Relaxed structures from a DFT study of these cases:
- a Si vacancy with added 2 H near the interface of Si3N4 on Si(001)
- a Si vacancy near the interface of Si3N4 on Si(001)

They can include metastable forms and reference structures, such as a clean host or a free molecule. Learned potentials proposed many of the starting structures, and made any amorphous part.

A periodic cell (H20N72Si162, charge +2), relaxed in r2SCAN:
254
Lattice="11.5491 0 0 0 11.5491 0 0.5542 0.4135 28.1478" pbc="T T T"
N 6.834 3.532 0.028
Si 6.564 8.954 0.04
N 11.383 5.051 0.093
N 6.551 10.641 0.127
H 0.051 6.027 0.258
N 4.016 3.981 0.443
N 4.144 0.232 0.555
Si 9.714 0.453 0.798
Si 9.747 8.459 0.929
Si 9.913 4.55 0.985
Si 2.463 3.492 1.137
Si 5.613 3.809 1.21
Si 2.536 11.533 1.226
Si 2.814 7.719 1.345
Si 5.627 11.416 1.408
Si 5.216 7.829 1.553
Si 9.963 2.355 2.233
Si 2.114 5.662 2.371
Si 9.768 6.377 2.389
Si 5.878 5.799 2.529
Si 9.646 10.176 2.477
Si 5.973 1.917 2.578
Si 2.161 9.638 2.579
Si 2.262 1.817 2.697
Si 5.712 9.674 2.935
Si 8.024 2.133 3.737
Si 0.171 6.019 3.736
Si 0.198 2.118 3.807
Si 7.873 6.019 3.796
Si 0.098 9.847 3.789
Si 3.962 5.745 3.912
Si 7.831 9.81 3.955
Si 4.136 1.906 4.065
Si 3.838 9.705 4.233
Si 7.929 4.04 5.15
Si 0.163 0.187 5.218
Si 7.895 0.231 5.241
Si 0.173 4.064 5.154
Si 0.158 7.886 5.18
Si 4.043 3.897 5.327
Si 3.944 7.668 5.345
Si 7.846 7.851 5.271
Si 4 0.092 5.506
Si 9.807 0.126 6.631
Si 2.065 3.974 6.602
Si 6.016 3.981 6.597
Si 9.82 3.985 6.574
Si 2.019 7.792 6.65
Si 5.926 7.786 6.641
Si 9.798 7.8 6.6
Si 6.008 0.139 6.702
Si 2.014 0.151 6.715
Si 2.05 2.091 8.029
Si 5.969 2.092 8.016
Si 9.806 2.067 7.993
Si 2.056 5.873 8.003
Si 5.965 5.873 8.016
Si 9.803 5.878 7.994
Si 2.069 9.715 8.005
Si 5.96 9.71 8.005
Si 9.798 9.714 7.993
Si 4.002 5.868 9.349
Si 4.015 9.71 9.349
Si 4.013 2.074 9.356
Si 7.878 2.057 9.383
Si 11.711 2.066 9.408
Si 7.886 5.841 9.391
Si 11.716 5.84 9.388
Si 7.867 9.679 9.379
Si 11.721 9.678 9.384
Si 4.026 7.779 10.742
Si 7.821 11.642 10.691
Si 11.749 11.632 10.692
Si 4.021 11.65 10.669
Si 7.884 3.945 10.816
Si 3.998 3.979 10.759
Si 11.74 3.971 10.815
Si 11.742 7.747 10.777
Si 7.843 7.755 10.772
Si 9.788 11.666 11.957
Si 5.902 3.916 12.142
Si 9.797 7.71 12.104
Si 2.134 11.643 12.059
Si 5.892 11.589 12.088
Si 2.122 3.96 12.204
Si 9.837 3.97 12.18
Si 2.127 7.702 12.164
Si 5.913 7.697 12.166
Si 9.711 9.765 13.292
Si 9.83 1.956 13.396
Si 2.19 9.726 13.444
Si 2.143 1.97 13.487
Si 5.817 1.951 13.452
Si 5.912 9.646 13.479
Si 5.9 5.775 13.606
Si 9.818 5.887 13.61
Si 2.189 5.845 13.69
Si 11.668 9.542 14.442
Si 7.84 1.948 14.586
Si 7.893 9.663 14.749
Si 11.753 1.958 14.778
Si 7.845 5.771 14.946
Si 3.961 1.882 14.987
Si 11.767 6 14.997
Si 4.043 9.555 14.957
Si 4.099 5.672 15.204
Si 7.849 11.659 15.975
Si 7.825 3.692 16.104
Si 11.637 3.896 16.053
Si 7.957 7.78 16.165
Si 11.756 8.117 16.259
Si 3.957 11.454 16.343
Si 4.335 7.67 16.524
H 2.406 8.735 16.486
Si 3.969 3.605 16.643
Si 11.817 0.794 16.864
N 1.597 8.97 17.085
Si 9.754 3.225 17.325
H 9.59 9.805 17.289
Si 9.79 8.316 17.43
Si 1.852 10.77 17.375
Si 9.56 0.733 17.454
Si 6.059 11.58 17.493
Si 6.267 8.397 17.622
Si 6.165 3.142 17.689
Si 1.682 3.393 17.668
H 0.785 7.038 18.055
N 3.561 7.46 18.102
N 0.998 1.799 18.251
N 6.268 10.034 18.275
N 6.305 1.476 18.498
Si 1.964 7.735 18.718
N 9.805 4.116 18.873
N 6.674 4.277 18.949
N 1.339 4.585 18.893
N 6.134 7.316 18.97
H 6.95 10.062 19.045
N 4.122 5.134 19.384
Si 4.557 6.822 19.392
H 6.952 7.007 19.478
Si 9.859 11.166 19.512
N 11.148 9.918 19.612
Si 1.27 10.338 19.592
Si 8.24 4.094 19.687
Si 11.344 4.398 19.74
Si 9.834 8.721 19.722
Si 0.52 1.537 19.925
N 2.272 9.069 19.916
Si 2.5 5.149 20.076
Si 6.455 1.699 20.242
Si 5.399 4.31 20.19
N 1.874 6.73 20.209
N 8.727 10.064 20.186
N 10.536 0.889 20.391
H 9.873 1.631 20.628
N 7.868 2.632 20.632
N 0.424 3.03 20.618
N 5.137 2.728 20.7
H 3.971 10.335 20.862
N 1.42 11.659 20.875
N 9.206 7.763 21.02
N 8.396 5.075 21.108
N 4.24 7.27 21.111
H 6.038 8.652 21.144
Si 2.651 7.942 21.169
N 11.001 5.202 21.269
H 0.578 11.417 21.414
N 6.04 0.612 21.541
N 2.949 4.625 21.707
N 5.737 5.135 21.675
H 6.539 5.751 21.703
Si 9.592 6.189 21.717
Si 8.288 9.215 21.658
N 6.571 9.253 21.771
N 3.985 10.543 21.862
Si 8.297 3.62 22.016
Si 11.241 3.595 22.034
Si 4.929 1.861 22.169
Si 4.251 5.833 22.166
N 3.19 1.726 22.287
Si 5.702 10.637 22.311
Si 2.716 11.639 22.273
N 9.798 2.856 22.402
H 11.443 8.871 22.456
Si 2.497 3.275 22.735
H 10.886 0.368 22.849
N 2.292 8.273 22.775
N 11.22 8 22.925
N 0.831 3.114 23.169
N 8.931 9.558 23.259
N 9.291 6.42 23.448
N 7.97 3.828 23.721
Si 1.098 7.514 23.707
N 5.44 2.075 23.824
Si 9.793 8.094 23.837
N 2.098 10.971 23.751
N 10.872 11.576 23.809
N 8.23 0.987 23.868
Si 9.109 2.461 23.924
N 4.192 6.073 23.879
N 1.367 5.888 23.995
N 6.048 10.879 24.01
Si 2.647 9.328 24.111
H 4.392 7.955 24.17
Si 9.212 11.11 24.198
N 3.106 3.637 24.278
Si 6.592 0.928 24.463
Si 8.371 5.34 24.503
H 0.587 5.429 24.464
N 4.265 8.9 24.533
Si 2.809 5.301 24.708
Si 12.006 2.833 24.805
Si 0.792 11.625 24.758
N 7.032 6.335 24.88
Si 4.444 2.865 25.042
Si 5.464 5.72 24.99
N 10.305 2.568 25.06
N 1.397 8.519 25.104
Si 5.512 9.798 25.252
N 1.296 1.563 25.508
N 10.117 8.429 25.53
N 5.209 4.213 25.757
N 11.954 4.184 25.85
N 8.811 10.859 25.867
N 9.097 4.896 26.029
N 11.924 10.744 26.104
N 6.573 1.036 26.201
Si 10.329 3.773 26.246
Si 11.703 9.062 26.172
N 3.916 1.789 26.291
N 6.977 8.863 26.274
Si 8.827 9.241 26.348
Si 6.758 7.106 26.444
N 2.793 5.401 26.452
N 5.163 6.591 26.544
N 4.709 10.609 26.485
Si 2.299 1.766 26.932
Si 7.995 0.406 27.047
Si 5.015 0.665 26.979
H 3.979 10.085 26.951
Si 1.407 4.633 27.139
Si 4.421 5.125 27.051
H 10.341 3.277 27.622
Si 8.558 5.086 27.695
N 7.765 6.588 27.693
Si 12.004 11.084 27.794
N 9.034 1.346 27.91
N 2.042 3.232 27.916
N 11.625 9.246 27.957
N 2.031 11.92 27.974
H 7.736 2.98 28.131
H 8.361 7.311 28.085
H 2.982 8.296 28.061
N 8.852 9.001 28.051

A periodic cell (H20N72Si162, charge +2), relaxed in r2SCAN:
254
Lattice="11.5491 0 0 0 11.5491 0 0.5542 0.4135 28.1478" pbc="T T T"
N 6.819 3.533 0.023
Si 6.556 8.956 0.046
N 11.367 5.059 0.09
N 6.538 10.643 0.124
H 0.043 6.031 0.272
N 4.005 3.989 0.436
N 4.132 0.238 0.548
Si 9.704 0.455 0.801
Si 9.742 8.459 0.926
Si 9.901 4.551 0.988
Si 2.453 3.5 1.137
Si 5.601 3.811 1.208
Si 2.525 11.538 1.223
Si 2.807 7.718 1.348
Si 5.615 11.419 1.406
Si 5.209 7.827 1.556
Si 9.956 2.354 2.235
Si 2.108 5.661 2.377
Si 9.761 6.375 2.392
Si 5.872 5.796 2.532
Si 9.642 10.173 2.476
Si 5.965 1.917 2.576
Si 2.155 9.639 2.578
Si 2.255 1.82 2.695
Si 5.705 9.675 2.933
Si 8.016 2.128 3.738
Si 0.165 6.014 3.741
Si 0.192 2.114 3.81
Si 7.868 6.013 3.8
Si 0.094 9.841 3.791
Si 3.958 5.738 3.918
Si 7.826 9.803 3.954
Si 4.128 1.901 4.066
Si 3.833 9.698 4.233
Si 0.161 0.181 5.22
Si 7.892 0.222 5.241
Si 7.926 4.031 5.155
Si 0.171 4.056 5.16
Si 0.155 7.879 5.185
Si 4.042 3.887 5.333
Si 3.942 7.661 5.35
Si 7.842 7.844 5.274
Si 3.997 0.084 5.506
Si 9.804 0.116 6.633
Si 2.065 3.962 6.609
Si 6.015 3.966 6.606
Si 9.817 3.974 6.58
Si 5.925 7.774 6.647
Si 9.795 7.79 6.604
Si 2.013 0.14 6.718
Si 6.006 0.125 6.703
Si 2.018 7.78 6.656
Si 2.053 2.077 8.037
Si 5.975 2.072 8.024
Si 9.806 2.054 7.998
Si 2.058 5.86 8.011
Si 5.967 5.859 8.022
Si 9.802 5.865 8
Si 2.07 9.703 8.011
Si 5.961 9.699 8.01
Si 9.797 9.703 7.998
Si 7.884 2.034 9.395
Si 11.711 2.049 9.413
Si 4.019 2.052 9.363
Si 7.886 5.825 9.4
Si 11.716 5.825 9.393
Si 4.005 5.853 9.358
Si 4.016 9.695 9.356
Si 7.868 9.665 9.387
Si 11.722 9.663 9.388
Si 4.027 11.63 10.682
Si 7.837 11.619 10.712
Si 11.752 11.615 10.7
Si 7.885 3.924 10.824
Si 4.009 3.958 10.763
Si 11.742 3.952 10.819
Si 7.844 7.74 10.778
Si 11.742 7.731 10.782
Si 4.031 7.764 10.751
Si 9.806 11.626 11.987
Si 9.796 7.691 12.107
Si 2.135 11.618 12.069
Si 5.902 11.569 12.1
Si 2.131 3.936 12.198
Si 5.908 3.901 12.158
Si 9.838 3.938 12.185
Si 2.128 7.683 12.168
Si 5.918 7.688 12.177
Si 9.754 9.722 13.334
Si 9.841 1.926 13.413
Si 5.824 1.931 13.465
Si 2.148 1.951 13.489
Si 5.918 9.633 13.498
Si 2.187 9.702 13.456
Si 5.902 5.766 13.62
Si 9.814 5.859 13.6
Si 2.198 5.816 13.677
Si 11.704 9.456 14.516
Si 7.848 1.915 14.601
Si 11.768 1.93 14.795
Si 7.913 9.634 14.764
Si 3.959 1.873 14.996
Si 7.85 5.758 14.955
Si 11.77 5.961 14.958
Si 4.032 9.55 14.955
Si 4.093 5.691 15.215
Si 7.87 11.626 15.996
Si 7.822 3.671 16.105
Si 11.629 3.877 16.052
Si 7.992 7.762 16.192
Si 0.329 8.005 16.334
Si 3.957 11.438 16.346
Si 4.343 7.731 16.491
Si 3.957 3.613 16.639
Si 11.858 0.766 16.884
Si 9.746 3.201 17.331
N 1.494 8.923 17.289
H 9.767 9.714 17.302
Si 1.851 10.657 17.331
Si 9.863 8.21 17.437
Si 9.596 0.695 17.463
Si 6.061 11.568 17.493
Si 6.289 8.39 17.615
Si 6.147 3.139 17.678
Si 1.672 3.401 17.676
H 1.14 6.723 17.671
N 3.66 7.552 18.115
N 1.005 1.802 18.26
N 6.244 10.026 18.302
N 6.291 1.474 18.494
Si 2 7.714 18.493
N 9.778 4.115 18.871
N 6.642 4.283 18.943
N 1.304 4.6 18.901
N 6.177 7.321 18.987
H 6.966 10.059 19.036
N 4.082 5.171 19.365
Si 4.599 6.833 19.38
H 7.004 6.977 19.453
H 3.373 9.558 19.549
Si 9.899 11.129 19.526
Si 1.272 10.382 19.562
Si 8.211 4.102 19.682
Si 11.31 4.399 19.737
Si 9.859 8.68 19.727
N 11.198 9.867 19.723
Si 0.514 1.547 19.928
N 2.485 9.216 19.91
Si 2.446 5.241 20.042
N 1.802 6.874 20.087
Si 6.438 1.713 20.231
Si 5.355 4.318 20.168
N 8.747 10.035 20.163
N 10.537 0.876 20.4
H 9.854 1.611 20.597
N 7.848 2.641 20.626
N 11.944 3.038 20.616
N 5.108 2.735 20.684
H 4.116 10.724 20.855
N 1.421 11.69 20.877
N 9.193 7.755 21.027
H 6.077 8.768 21.034
N 8.369 5.079 21.109
N 4.213 7.273 21.088
Si 2.66 7.968 21.139
N 10.981 5.213 21.265
H 0.581 11.428 21.412
N 6.035 0.636 21.541
Si 8.294 9.219 21.648
N 2.883 4.706 21.684
N 5.693 5.139 21.657
H 6.514 5.729 21.7
Si 9.568 6.188 21.721
N 6.574 9.287 21.756
N 3.997 10.622 21.863
Si 8.278 3.621 22.012
Si 11.216 3.604 22.03
Si 4.914 1.881 22.166
Si 4.222 5.852 22.158
N 3.168 1.776 22.275
Si 5.719 10.667 22.333
Si 2.702 11.69 22.287
N 9.779 2.86 22.398
H 11.407 8.882 22.441
Si 2.467 3.325 22.712
N 2.259 8.31 22.73
H 10.872 0.366 22.842
N 11.2 8.012 22.918
N 0.812 3.143 23.165
N 8.92 9.564 23.256
N 9.281 6.421 23.453
N 7.952 3.834 23.719
Si 1.081 7.537 23.687
N 2.09 10.996 23.748
N 5.422 2.08 23.822
Si 9.777 8.098 23.836
N 10.859 11.583 23.805
N 8.22 0.998 23.87
Si 9.097 2.472 23.923
N 4.175 6.101 23.87
N 1.354 5.915 23.991
N 6.062 10.887 24.023
H 4.38 7.976 24.144
Si 2.631 9.351 24.095
Si 9.199 11.117 24.198
N 3.098 3.669 24.252
Si 6.586 0.945 24.472
Si 8.355 5.343 24.506
H 0.571 5.457 24.457
N 4.256 8.928 24.491
Si 2.795 5.325 24.706
Si 11.994 2.852 24.8
Si 0.777 11.642 24.757
N 7.019 6.343 24.876
Si 4.424 2.881 25.031
Si 5.447 5.738 24.983
N 10.296 2.581 25.055
N 1.389 8.541 25.082
Si 5.504 9.805 25.251
N 1.285 1.58 25.501
N 10.108 8.438 25.526
N 5.189 4.23 25.744
N 11.943 4.202 25.845
N 8.798 10.866 25.865
N 9.081 4.899 26.029
N 11.915 10.756 26.1
N 6.562 1.052 26.206
Si 10.319 3.783 26.245
Si 11.693 9.074 26.164
N 3.901 1.803 26.282
N 6.964 8.868 26.269
Si 8.816 9.247 26.348
N 2.779 5.414 26.449
Si 6.746 7.113 26.442
N 5.147 6.605 26.537
N 4.691 10.621 26.473
Si 2.286 1.778 26.93
H 3.967 10.098 26.948
Si 5 0.678 26.974
Si 4.408 5.136 27.047
Si 7.984 0.411 27.05
Si 1.393 4.644 27.139
H 10.337 3.279 27.618
Si 8.544 5.088 27.697
N 7.75 6.591 27.69
Si 11.994 11.091 27.793
N 9.027 1.349 27.91
N 2.03 3.243 27.912
N 11.617 9.251 27.948
N 8.842 9.003 28.049
N 2.021 11.928 27.968
H 7.725 2.983 28.13
H 8.343 7.312 28.089
H 2.974 8.291 28.063

A periodic cell (H20N72Si162, charge +2), relaxed in r2SCAN:
254
Lattice="11.5491 0 0 0 11.5491 0 0.5542 0.4135 28.1478" pbc="T T T"
N 6.822 3.536 0.023
Si 6.555 8.957 0.041
N 11.37 5.061 0.095
N 6.538 10.644 0.122
H 0.044 6.033 0.272
N 4.007 3.993 0.434
N 4.133 0.242 0.549
Si 9.706 0.456 0.797
Si 9.744 8.463 0.92
Si 9.901 4.554 0.988
Si 2.455 3.5 1.133
Si 5.602 3.813 1.206
Si 2.526 11.54 1.221
Si 2.807 7.718 1.347
Si 5.615 11.42 1.403
Si 5.209 7.828 1.554
Si 9.956 2.356 2.233
Si 2.109 5.661 2.376
Si 9.762 6.379 2.391
Si 5.873 5.797 2.531
Si 9.644 10.174 2.474
Si 5.965 1.918 2.574
Si 2.155 9.64 2.576
Si 2.256 1.821 2.693
Si 5.705 9.675 2.931
Si 8.017 2.128 3.736
Si 0.165 6.013 3.74
Si 0.192 2.115 3.808
Si 7.868 6.013 3.799
Si 0.095 9.841 3.79
Si 3.958 5.738 3.917
Si 7.826 9.803 3.951
Si 4.129 1.901 4.064
Si 3.833 9.698 4.232
Si 0.161 0.18 5.219
Si 7.891 0.221 5.238
Si 7.926 4.03 5.153
Si 0.171 4.055 5.159
Si 0.155 7.879 5.184
Si 4.042 3.886 5.332
Si 3.941 7.66 5.349
Si 7.841 7.845 5.272
Si 3.997 0.084 5.505
Si 9.804 0.115 6.631
Si 2.064 3.961 6.609
Si 6.015 3.964 6.605
Si 9.816 3.972 6.578
Si 5.923 7.773 6.646
Si 9.794 7.789 6.603
Si 2.013 0.139 6.717
Si 6.006 0.123 6.701
Si 2.017 7.779 6.655
Si 2.052 2.075 8.037
Si 5.974 2.069 8.024
Si 9.805 2.052 7.996
Si 2.057 5.858 8.011
Si 5.965 5.857 8.021
Si 9.8 5.864 7.998
Si 2.069 9.702 8.01
Si 5.959 9.697 8.009
Si 9.795 9.701 7.996
Si 4.019 2.049 9.364
Si 7.883 2.03 9.394
Si 11.709 2.046 9.412
Si 4.004 5.849 9.357
Si 7.885 5.823 9.399
Si 11.713 5.822 9.392
Si 4.015 9.693 9.355
Si 7.867 9.663 9.385
Si 11.719 9.661 9.387
Si 4.03 7.761 10.749
Si 4.023 11.626 10.684
Si 7.835 11.615 10.713
Si 11.748 11.612 10.699
Si 7.883 3.921 10.822
Si 11.737 3.949 10.818
Si 4.009 3.954 10.765
Si 7.844 7.738 10.777
Si 11.74 7.728 10.78
Si 9.804 11.622 11.99
Si 9.795 7.691 12.109
Si 2.129 11.612 12.07
Si 5.899 11.567 12.1
Si 2.127 3.927 12.195
Si 5.909 3.9 12.16
Si 9.832 3.934 12.185
Si 2.126 7.676 12.165
Si 5.917 7.685 12.175
Si 9.762 9.72 13.341
Si 9.832 1.922 13.415
Si 2.137 1.944 13.49
Si 5.816 1.929 13.466
Si 5.913 9.63 13.496
Si 2.18 9.693 13.455
Si 5.905 5.768 13.624
Si 9.811 5.857 13.598
Si 2.2 5.806 13.669
Si 11.706 9.436 14.534
Si 7.838 1.917 14.605
Si 11.755 1.92 14.797
Si 7.911 9.642 14.758
Si 11.772 5.938 14.947
Si 3.949 1.871 14.994
Si 7.855 5.766 14.966
Si 4.027 9.544 14.951
Si 4.09 5.676 15.21
Si 7.841 11.622 16
Si 7.809 3.674 16.11
Si 11.629 3.868 16.052
Si 7.987 7.785 16.201
Si 0.356 7.952 16.342
Si 3.934 11.434 16.336
Si 4.336 7.716 16.479
Si 3.942 3.604 16.644
Si 11.85 0.779 16.901
Si 9.738 3.215 17.327
N 1.472 8.919 17.299
H 9.873 9.744 17.333
Si 1.825 10.647 17.31
Si 9.578 0.719 17.439
Si 9.888 8.23 17.411
Si 6.029 11.566 17.499
Si 6.271 8.386 17.613
Si 6.131 3.133 17.682
Si 1.656 3.383 17.688
H 1.13 6.732 17.668
N 3.655 7.532 18.1
N 0.975 1.803 18.263
N 6.202 10.019 18.306
N 6.274 1.467 18.498
Si 2.006 7.731 18.506
N 9.766 4.103 18.874
N 6.627 4.274 18.946
N 1.292 4.595 18.904
N 6.17 7.307 18.976
H 6.878 10.049 19.077
N 4.07 5.16 19.365
Si 4.592 6.816 19.372
H 6.996 6.95 19.432
H 3.446 9.505 19.531
Si 9.828 11.214 19.511
Si 1.431 10.494 19.58
Si 8.197 4.086 19.683
Si 11.305 4.365 19.741
Si 9.809 8.651 19.705
N 2.535 9.208 19.878
N 11.266 9.878 19.861
Si 0.587 1.49 19.992
Si 2.433 5.239 20.047
N 1.803 6.88 20.085
Si 6.414 1.708 20.24
Si 5.338 4.305 20.175
N 8.778 10.036 20.173
N 10.565 0.852 20.434
N 7.827 2.632 20.63
N 11.944 3.016 20.623
H 9.937 1.603 20.727
N 5.083 2.725 20.687
N 1.623 11.777 20.71
H 11.212 10.083 20.869
H 4.116 10.727 20.851
N 9.168 7.742 21.014
N 8.357 5.069 21.107
N 4.22 7.267 21.081
Si 2.672 7.973 21.133
H 6.041 8.721 21.086
N 10.974 5.202 21.258
N 6.022 0.633 21.547
N 2.873 4.713 21.689
N 5.684 5.127 21.661
H 6.507 5.715 21.698
Si 9.559 6.169 21.712
Si 8.276 9.212 21.658
N 6.562 9.296 21.745
N 3.977 10.626 21.856
Si 8.268 3.61 22.013
Si 11.216 3.593 22.031
Si 4.887 1.872 22.175
Si 4.216 5.849 22.159
Si 2.633 11.702 22.192
N 3.156 1.784 22.315
Si 5.687 10.668 22.335
N 9.773 2.849 22.388
H 11.444 8.97 22.601
Si 2.463 3.325 22.722
N 2.258 8.31 22.719
H 10.938 11.765 22.794
N 11.204 8.038 22.922
N 0.806 3.159 23.176
N 8.919 9.561 23.248
N 9.287 6.421 23.443
N 7.958 3.833 23.719
Si 1.088 7.539 23.688
N 2.065 11.001 23.702
N 5.424 2.088 23.823
Si 9.778 8.095 23.839
N 10.857 11.57 23.792
N 8.214 0.998 23.867
Si 9.1 2.464 23.919
N 4.173 6.109 23.871
N 1.351 5.919 23.996
N 6.054 10.89 24.021
Si 2.626 9.377 24.067
H 4.358 7.976 24.159
Si 9.2 11.124 24.192
N 3.095 3.681 24.26
Si 6.58 0.948 24.468
Si 8.359 5.343 24.503
H 0.569 5.46 24.462
N 4.248 8.94 24.48
Si 2.794 5.333 24.711
Si 0.78 11.638 24.736
Si 11.993 2.85 24.803
N 7.022 6.346 24.87
Si 4.422 2.885 25.03
Si 5.449 5.741 24.98
N 10.294 2.578 25.056
N 1.393 8.554 25.07
Si 5.493 9.81 25.247
N 1.286 1.578 25.496
N 10.106 8.441 25.524
N 5.19 4.234 25.744
N 11.94 4.2 25.85
N 8.801 10.87 25.86
N 9.083 4.903 26.026
N 11.922 10.763 26.093
N 6.561 1.052 26.205
Si 10.317 3.782 26.245
Si 11.698 9.082 26.156
N 3.902 1.807 26.282
N 6.965 8.872 26.268
Si 8.817 9.252 26.346
Si 6.749 7.117 26.437
N 2.777 5.423 26.453
N 5.15 6.61 26.533
N 4.689 10.623 26.477
Si 2.285 1.778 26.924
H 3.951 10.107 26.939
Si 7.982 0.413 27.047
Si 4.999 0.681 26.973
Si 4.409 5.142 27.045
Si 1.393 4.646 27.14
H 10.325 3.279 27.618
Si 8.546 5.092 27.694
N 7.752 6.594 27.686
Si 11.996 11.096 27.785
N 9.025 1.348 27.909
N 2.032 3.244 27.91
N 11.618 9.256 27.941
N 8.843 9.007 28.047
N 2.022 11.931 27.967
H 7.727 2.985 28.128
H 8.347 7.317 28.082
H 2.973 8.29 28.062
